{"compound": "AlCuNiTi", "space_group": "#216", "method": "GGA-PBEsol", "wavenumber of the lowest-lying optical phonon at the Brillouin zone centre (negative if imaginary) [cm⁻¹]": 132.4}
{"compound": "ZrTe2", "space_group": "#166", "system": "biaxial ε∥ = -1%, (0001) plane", "method": "HSE06+D3(BJ)", "wavenumber of the lowest-lying optical phonon at the Brillouin zone centre (negative if imaginary) [cm⁻¹]": 104.6}
{"compound": "CdBeSSe", "space_group": "#156", "method": "MACE-MPA-0 (machine-learned potential)", "wavenumber of the lowest-lying optical phonon at the Brillouin zone centre (negative if imaginary) [cm⁻¹]": 90.25}
{"compound": "In7As2Sb5", "space_group": "#160", "method": "r2SCAN meta-GGA", "wavenumber of the lowest-lying optical phonon at the Brillouin zone centre (negative if imaginary) [cm⁻¹]": 21.58}
{"compound": "SnZnCu2Se4", "space_group": "#121", "method": "PET-OMAD-S (machine-learned potential)", "wavenumber of the lowest-lying optical phonon at the Brillouin zone centre (negative if imaginary) [cm⁻¹]": 58.90}
{"compound": "MgZnSn2As4", "space_group": "I-4", "method": "MACE-MPA-0 (machine-learned potential)", "wavenumber of the lowest-lying optical phonon at the Brillouin zone centre (negative if imaginary) [cm⁻¹]": 58.37}
{"compound": "HgCu2GeSTe2Se", "space_group": "#8", "method": "r2SCAN meta-GGA", "wavenumber of the lowest-lying optical phonon at the Brillouin zone centre (negative if imaginary) [cm⁻¹]": 25.42}
{"compound": "SrBaPH", "space_group": "#186", "method": "GGA-PBEsol", "wavenumber of the lowest-lying optical phonon at the Brillouin zone centre (negative if imaginary) [cm⁻¹]": 54.77, "average high-frequency dielectric constant": 6.508, "long-wavelength index of refraction (isotropic average)": 2.551, "birefringence (ne − no)": 0.024}
{"compound": "BiNiBaO6", "space_group": "#149", "method": "GGA-PBEsol", "wavenumber of the lowest-lying optical phonon at the Brillouin zone centre (negative if imaginary) [cm⁻¹]": 84.15}
{"compound": "Zn2CdSe3", "space_group": "#44", "system": "pressurized to 2 GPa", "method": "r2SCAN meta-GGA", "wavenumber of the lowest-lying optical phonon at the Brillouin zone centre (negative if imaginary) [cm⁻¹]": 48.24, "average high-frequency dielectric constant": 6.451, "long-wavelength index of refraction (isotropic average)": 2.540}
{"compound": "AlCa2Si3", "space_group": "#44", "method": "PET-OMat-S (machine-learned potential)", "wavenumber of the lowest-lying optical phonon at the Brillouin zone centre (negative if imaginary) [cm⁻¹]": 79.01}
{"compound": "CdLaMg4", "space_group": "#123", "method": "r2SCAN meta-GGA", "wavenumber of the lowest-lying optical phonon at the Brillouin zone centre (negative if imaginary) [cm⁻¹]": 66.27}